Compound	Case	Theory	Remark	Result
CdS:In (wurtzite, P6₃mc) with In replacing 1.39% of the Cd atoms (2.8×10²⁰ cm⁻³)	periodic dopant array, charge state q = 0, cell fixed to the undoped r2SCAN+rVV10 lattice, no SOC	r2SCAN	not checked against measurements	rms electron–impurity matrix element times supercell volume at momentum transfer 0.31 Å⁻¹, 0.46 eV from the band edge 220 eV Å³
GaP (F-43m) with S on 6.25% of the P sites (1.5×10²¹ cm⁻³)	periodic array of neutral dopants, at the undoped r2SCAN lattice, no spin-orbit coupling	LAK on r2SCAN geometries	not checked against measurements	rms electron–impurity matrix element times supercell volume at momentum transfer 1.15 Å⁻¹, 0.03 eV from the band edge 70 eV Å³